B2 VRu in Pm-3m, No. 221 | GGA-PBEsol (remark: without LO-TO splitting) | highest phonon wavenumber at q = 0 (without LO–TO splitting) 89 cm⁻¹
SrYCd4 in I-4m2, No. 119 | HSE06 (remark: without LO-TO splitting) | highest phonon wavenumber at q = 0 (without LO–TO splitting) 168 cm⁻¹